r²SCAN+rVV10 gives BaZrTe3 (P63/mmc) a theoretical density of 5.89 g/cm^3, a formation energy ΔEcp relative to the most competing phases of 85 meV atom⁻¹, an energy of cohesion of 4.54 eV/atom and a D(EF) of 0.33 per eV per atom.
r²SCAN predicts that chalcopyrite SnZnP2 has a theoretical density of 4.52 g/cm^3, a formation energy ΔEcp relative to the most competing phases of -26 meV atom⁻¹ and an energy of cohesion of 3.15 eV/atom. In experiments on it, the density is 4.53 g/cm³ (chalcopyrite, from lattice constants).
r²SCAN+rVV10 predicts that CdBi2 (P-3m1) has a theoretical density of 9.62 g/cm^3, an energy of cohesion of 2.05 eV/atom and a D(EF) of 0.419 per eV per atom.
r²SCAN+rVV10 gives GeSe (R-3m) a theoretical density of 5.28 g/cm^3, a formation energy ΔEcp relative to the most competing phases of -17 meV atom⁻¹ and an energy of cohesion of 3.62 eV/atom. When GeSe (Pnma) is measured, the density is 5.6 g/cm³ and the cohesive energy is 642 kJ/mol (heats of formation).
r²SCAN gives Pt2MgBaO6 (Pnma) a theoretical density of 8.42 g/cm^3, a formation energy ΔEcp relative to the most competing phases of 103 meV atom⁻¹ and an energy of cohesion of 4.80 eV/atom.
r²SCAN predicts that AlHfNbO6 (P21/c) has a theoretical density of 6.88 g/cm^3 and an energy of cohesion of 6.98 eV/atom.
r²SCAN gives ZrMgH4 (R-3m) a theoretical density of 3.74 g/cm^3, a formation energy ΔEcp relative to the most competing phases of 21 meV atom⁻¹, an energy of cohesion of 3.23 eV/atom and a D(EF) of 0.11 per eV per atom.
r²SCAN gives FePdP6 (C2/m) a theoretical density of 4.68 g/cm^3, a formation energy ΔEcp relative to the most competing phases of 24 meV atom⁻¹, an energy of cohesion of 4.02 eV/atom and a D(EF) of 0.04 per eV per atom.